{"formula": "ordered CoGa₀.₈Al₀.₂", "sg": "P4/mmm, #123", "case": "+1.5% uniaxial strain along [110]", "xc": "GGA-PBEsol", "computed electronic band gap [eV]": 0.00}
{"formula": "Ag2Zn3Ga3", "sg": "R32", "xc": "SG4", "DOS within ~0.2 eV of EF [states/eV per atom]": 0.178}
{"formula": "MgAlInHfO₆", "sg": "R3, #146", "xc": "WC", "reciprocal of the direction-averaged inverse hole effective mass [mₑ]": 2.966}
{"formula": "CoPt₂Cu₃", "sg": "Pmmm, #47", "xc": "WC", "DOS within ~0.2 eV of EF [states/eV per atom]": 0.707, "spin polarization near the Fermi level [%]": -48.48, "highest spin moment of any atom [μ_B]": 1.878}